Computed values

When monoclinic C5H8F4N2O (space group C2/c) ((001) in-plane biaxial strain of +0.75%) is calculated with r²SCAN+D3(BJ), the theoretical E_gap is 4.88 eV.

When K2MgCl2I2 (space group I4/mmm) (at 1.5 GPa) is calculated with MN12-SX, the theoretical E_gap is 5.02 eV.

When monoclinic TiWCoAl6 (space group P2) is calculated with GGA-PBEsol, the theoretical E_gap is 0.00 eV.

When hexagonal Nb2Co3Ge (space group P63/mmc) is calculated with HSE, the theoretical E_gap is 0.00 eV.